First-principles data

At the r2SCAN level, LaTiPt₂Zn in I4̄m2, No. 119 shows a site moments (La) of 0.04 μB and a site moments (Ti) of 0.27 μB. At the r2SCAN level, La₂MnIr₄Ga₃ in P4̄m2, No. 115 shows a mean Bader charge (La) of 1.66 e, a mean Bader charge (Mn) of 0.72 e, a mean Bader charge (Ir) of -1.31 e and a mean Bader charge (Ga) of 0.40 e. According to r2SCAN+rVV10, Sr3GeO in Imma has a gap slope with pressure of -29.9 meV/GPa, a computed gap slope with log volume of 1.56 eV, a computed least direct gap slope with log volume of 1.56 eV and a hydrostatic bulk modulus of 52.0 GPa. According to r2SCAN, Y₄NiPd₃ in Pmm2, No. 25 has a width of hyperbolic range of 0.00 eV and a mean interband ε2 from 800 to 2500 nm of 26.